Calculated properties

DFT-r2SCAN gives a Si interstitial in IrSi (space group Pnma, No. 62) (remark: this method missed its lab check on diffusion in compounds; the perfect crystal would probably distort at 0 K; the crystal distorts easily, so it may depend on the cell; may not be converged with the cell's size) an activation energy Q for diffusion ∥ b, defect formation energy plus migration barrier, stoichiometric compound at 300 °C of 3.67 eV and a Q∥c (formation plus migration), stoichiometric crystal at 300 °C of 3.67 eV.